Calculated properties

formula & case & theory & remark & relative contribution of O orbitals to the VB edge & proportion of the conduction band edge derived from titanium states & proportion of the conduction band edge derived from oxygen states \\
\hline
a (110) superlattice of perovskite SrTiO3 and BaTiO3 & 2 and 2 cation planes in turn, stress-free, space group Pc & r2SCAN+rVV10 & not checked against measurements & 0.99 & 0.92 & 0.06 \\